Simulation summary

crystal	space group	method	remark	result	experiment
La$_{6}$Te$_{4}$SO	C2/m	DFT-r2SCAN	-	density 6.538 g/cm³; mean distance to the nearest neighbour 2.982 Å; lattice constant a 23.49 Å; lattice constant b 4.267 Å; lattice constant c 7.424 Å; β of the conventional cell 108.2 °	-
Zr$_{2}$ScAl$_{9}$	P$\bar{3}$m1	DFT-r2SCAN	-	density 3.823 g/cm³; mean distance to the nearest neighbour 2.876 Å; lattice constant a 5.783 Å; lattice constant c 7.053 Å; mean distance from Sc to its 12 nearest neighbours 2.882 Å; mean distance from Zr to its 12 nearest neighbours 2.890 Å	-
CsI$_{3}$	R$\bar{3}$m	DFT-r2SCAN	-	density 4.375 g/cm³; mean distance to the nearest neighbour 3.197 Å; lattice constant a 6.983 Å; lattice constant c 13.85 Å; mean distance from the I site to its first shell of neighbours 2.932 Å	CsI3 (orthorhombic, Pnma): density = 4.47 g/cm³ (298 K)
LuCo$_{2}$B$_{2}$	Fddd	DFT-r2SCAN	-	density 9.084 g/cm³; mean distance to the nearest neighbour 2.083 Å; lattice constant a 5.464 Å; lattice constant b 8.523 Å; lattice constant c 9.874 Å; mean distance from the Lu site to its 18 nearest neighbours 2.931 Å	-
Ga$_{4}$In$_{2}$N$_{2}$SbAs$_{3}$	P1	DFT-r2SCAN	-	density 5.879 g/cm³; mean distance to the nearest neighbour 2.176 Å; lattice constant a 6.692 Å; lattice constant b 6.714 Å; lattice constant c 6.745 Å; mean distance from Sb to its 4 nearest neighbours 2.634 Å	-
Ti4TaPd3	P4/mmm	DFT-r2SCAN	-	density 8.977 g/cm³; mean distance to the nearest neighbour 2.781 Å; lattice constant a 2.885 Å; lattice constant c 15.37 Å; mean distance from the Ta site to its 12 nearest neighbours 2.899 Å	-
In$_{6}$AlAs$_{6}$P	R3m	DFT-r2SCAN	-	density 5.207 g/cm³; mean distance to the nearest neighbour 2.579 Å; lattice constant a 4.255 Å; lattice constant c 72.99 Å; mean distance from the P site to its 4 nearest neighbours 2.532 Å	-
Au2AgCoIn2	P-4m2	DFT-r2SCAN	not the ground state	density 10.41 g/cm³; mean distance to the nearest neighbour 2.744 Å; lattice constant a 4.175 Å; lattice constant c 7.230 Å; mean distance from the Co site to its 8 nearest neighbours 2.830 Å	-
CaSnSi2O7	C2	DFT-r2SCAN	-	density 4.106 g/cm³; mean distance to the nearest neighbour 1.719 Å; lattice constant a 6.824 Å; lattice constant b 8.533 Å; lattice constant c 4.629 Å; β of the conventional cell 101.1 °	-
HfVI6	P-31m	r²SCAN+D3(BJ)	not the ground state	density 5.426 g/cm³; mean distance to the nearest neighbour 2.833 Å; lattice constant a 7.211 Å; lattice constant c 6.734 Å; mean distance from the Hf site to its 6 nearest neighbours 2.842 Å	-
AuSO$_{4}$	I$\bar{4}$	DFT-r2SCAN	-	density 6.060 g/cm³; mean distance to the nearest neighbour 1.600 Å; lattice constant a 6.003 Å; mean distance from the Au site to its 4 nearest neighbours 2.171 Å	-
CaNiZn	Imma	DFT-r2SCAN	-	density 5.314 g/cm³; mean distance to the nearest neighbour 2.720 Å; lattice constant a 5.334 Å; lattice constant b 5.362 Å; lattice constant c 7.173 Å; mean distance from the Zn site to its 12 nearest neighbours 2.859 Å	-
Tl$_{2}$AgBiCl$_{6}$	Fm$\bar{3}$m	DFT-r2SCAN	-	density 5.144 g/cm³; mean distance to the nearest neighbour 2.873 Å; lattice constant a 10.66 Å; mean distance from the Tl site to its 12 nearest neighbours 3.769 Å	-
CsTlZrF6	P312	DFT-PBEsol	-	density 4.213 g/cm³; mean distance to the nearest neighbour 2.210 Å; lattice constant a 6.570 Å; mean distance from the Tl site to its 6 nearest neighbours 2.734 Å	-
CaLaIrIn	Amm2	DFT-r2SCAN	-	density 7.478 g/cm³; mean distance to the nearest neighbour 2.917 Å; lattice constant a 3.977 Å; lattice constant b 4.305 Å; lattice constant c 12.61 Å; mean distance from the In site to its 2 nearest neighbours 2.797 Å	-
AlHCl	I4/mmm	DFT-r2SCAN	-	density 1.310 g/cm³; mean distance to the nearest neighbour 1.857 Å; lattice constant a 4.340 Å; mean distance from the Al site to its 5 nearest neighbours 2.993 Å	-